DFT-PBE run on IrYB [P42/mmc, no. 131] finished: crystallographic density D_x = 9.21 g/cm3, signed distance to the hull of all other phases (positive above) = 322 meV atom⁻¹, E_coh per atom = 6.34 eV per atom, electronic DOS g(E_F) = 0.65 per eV per atom
DFT-PBE run on SnCo4Mn3 [Im-3m, no. 229] finished: theoretical VBM–CBM gap = 0.00 eV
DFT-r2SCAN run on BaNH [Pnma, no. 62] finished: theoretical smallest direct band-gap energy E_g,dir = 1.79 eV
DFT-r2SCAN run on CuLaSe2 [P21/c, no. 14] finished: reaction energy for release of solid selenium = 0.62 eV per Se atom, mass fraction released as Se in the first step = 11.0 %